Calculated properties

| Formula | Symmetry | measured | Functional | Remark | Net magnetic moment [μB/atom] |
|---|---|---|---|---|---|
| La₂TeI₂ | No. 164 | - | vdW-DF-cx | - | 0.00 |
| Eu3Ni13B2 | P6/mmm | - | r²SCAN | - | 0.94 |
| Fe2O3 | Cmc21 | Fe2O3 (γ, defect spinel, Fd-3m): saturation moment per atom = 0.5 μB | PBE+U | - | 0.00 |
| As₂Se₂S | No. 1 | - | HSE06+D3 | - | 0.00 |
| Ce₂OsAl₃ | No. 166 | - | GGA-PBE | - | 0.00 |
| MgAl₂Ge₂ | No. 164 | - | GGA-PBE | - | 0.00 |
| ThOsI | P63/mmc | - | r2SCAN+rVV10 | the magnetic order is undecided | 0.19 |
| Sc₂Ni₂Ge | No. 127 | - | r²SCAN | - | 0.00 |
| Ni₂VSe₄ | No. 12 | - | r²SCAN | - | 0.00 |
| Ru2Os5B4 | R-3m | - | r²SCAN | - | 0.00 |
| Pm₂Y₂S₃F₂ | No. 166 | - | r2SCAN+rVV10 | 4f moments left out | 0.00 |
| PbZrF₈ | No. 119 | - | r2SCAN+rVV10 | - | 0.00 |
| Cs₂GeI₂Br₄ | No. 139 | - | r2SCAN+rVV10 | - | 0.00 |
| Pd₅TlSb | No. 123 | - | r²SCAN | - | 0.00 |
| NaCrCl₃ | No. 9 | - | r2SCAN+rVV10 | - | 0.80 |
| U₂GeN₂ | No. 164 | - | GGA-PBE | - | 0.00 |
| TiCuB | Cmcm | - | GGA-PBE | - | 0.00 |
| NaTcO₄ | No. 121 | - | r²SCAN | - | 0.00 |
| Cd(NH3)(NH2)I | Cm | - | optB86b-vdW | - | 0.00 |
| Lu₂NbO₅(OH) | No. 4 | - | r²SCAN | - | 0.00 |
| NaY₃SiS₇ | No. 173 | - | r2SCANh | - | 0.00 |
| CuZn | No. 65 | - | r²SCAN | - | 0.00 |
| Ti₂V₇O₁₁ | No. 1 | - | r2SCAN+U | - | 0.15 |
| Li7Rh5Cu2B4 | Cmmm | - | r²SCAN | - | 0.00 |